Computed values

compound & symmetry & system & theory & remark & result \\
\hline
CoRuAs & No. 216 & - & r²SCAN & - & C12 152.2 GPa; C44 35.09 GPa; largest atomic spin magnetic moment 0.617 Bohr magnetons; polycrystalline shear wave velocity 2.246 km s⁻¹; elastic Debye temperature θ_D 312.2 K \\
MnZnF4 & P-1 & - & HSE06 & not the ground state & Hill shear modulus 30.72 GPa; Hill-averaged Young's modulus 82.83 GPa; largest atomic spin magnetic moment 4.453 Bohr magnetons; Poisson's ratio (Hill) 0.348; speed of sound (longitudinal, polycrystalline) 5.467 km s⁻¹; polycrystalline shear wave velocity 2.639 km s⁻¹ \\
TiTa2NiSi4 & Pmm2 & at 3 GPa & r²SCAN & doubtful: it relaxed to a cell whose proportions differ from the given one's by over 8% & DOS within ~0.2 eV of E_F 0.428 states/eV per atom \\
PtNi₇ & No. 187 & - & r²SCAN & - & DOS within ~0.2 eV of E_F 1.414 states/eV per atom; spin polarization near E_F -78.69 %; largest atomic spin magnetic moment 0.822 Bohr magnetons \\
inverse spinel Mg2TiO4 & Imma & +3% biaxial strain in the (001) plane & PBEsol & - & strain energy E_s 11.37 meV per atom; mean in-plane stress (negative in compression) 5.661 GPa \\
Ge3Sc2Se3Te3 & R3m & at 4 GPa & HSE06 & - & theoretical band-gap energy 0.0 eV \\
Mn₄Fe₃Ni & No. 115 & - & SevenNet-l3i5 (machine-learned potential) & - & E_f 0.0 eV atom⁻¹ \\
Ni₇Sn & No. 225 & - & PBEsol & - & DOS within ~0.2 eV of E_F 1.416 states/eV per atom; spin polarization near E_F -59.88 %; largest atomic spin magnetic moment 0.552 Bohr magnetons \\